With MS2, we obtain for CaB2S4 in I4/m a mean electron effective mass of 0.54 electron masses.
Calculations on ordered In$_{0.75}$Ga$_{0.25}$P$_{0.5}$Sb$_{0.5}$ in Amm2 with MVS yield a mean electron effective mass of 0.12 electron masses.
Calculations on C$_5$H$_5$BrClN in Pca2$_1$ with HLE16 (remark: doubtful) yield a mean electron effective mass of 7.53 electron masses.
Calculations on C$_4$H$_5$NO$_3$ in P2$_1$2$_1$2$_1$ (P = 1 GPa) with r2SCAN+rVV10 (remark: doubtful) yield a mean electron effective mass of 6.61 electron masses.